formula; symmetry; system; functional; remark; result
theta-Al2O3; C2/m; +2.4% uniaxial strain along [100]; r2SCAN meta-GGA; -; conduction-band effective mass 0.39 m0
orthorhombic NiAu2; Cmcm; -; WC; doubtful; electronic density of states near the Fermi level (within about 0.4 eV) 1.161 states/eV per atom
monoclinic ScTi5N6; C2/m; at 2 gigapascals; GGA-PBEsol; -; electronic density of states near the Fermi level (within about 0.4 eV) 0.372 states/eV per atom
rhombohedral Hf4Mo; R-3m; -; PBEsol+DMFT; -; "largest lasting magnetic moment of any d shell in the paramagnetic regime 0.051 μB; max. instantaneous d moment 1.703 μB; quasi-particle mass in units of the bare band mass 1.024"